{"formula": "clean TiN(100) surface after addition of 2.8 F/nm²", "case": "recoil ejection of F from the surface, outermost F atom with 1 F-Ti bond to the surface, 6.479 eV recoil along the outward surface normal, 0.71 nm² cell, 0 K, single trajectory", "xc": "r2SCAN molecular dynamics", "remark": "the fragment may still share charge with the slab where its flight was stopped", "outward normal displacement of F at t = 6.9 fs [Å]": 0.54, "outward normal displacement of F at t = 14.91 fs [Å]": 1.07, "outward normal displacement of F at t = 22.7 fs [Å]": 1.51, "outward normal displacement of F at t = 33.47 fs [Å]": 2.05, "outward normal displacement of F at t = 45.47 fs [Å]": 2.58}
{"formula": "H-terminated Si(111) (one H per surface Si) after addition of 0.9 HF per nm²", "case": "recoil ejection of F from the surface, outermost F atom with 1 F-Si bond to the surface, 6.616 eV recoil along the outward surface normal, 1.15 nm² cell, 0 K, single trajectory", "xc": "r2SCAN molecular dynamics", "outward normal displacement of F at t = 6.88 fs [Å]": 0.53, "outward normal displacement of F at t = 15.16 fs [Å]": 1.06, "outward normal displacement of F at t = 24.16 fs [Å]": 1.52, "outward normal displacement of F at t = 36.16 fs [Å]": 2.02, "outward normal displacement of F at t = 51.16 fs [Å]": 2.54, "outward normal displacement of F at t = 67.66 fs [Å]": 3.03}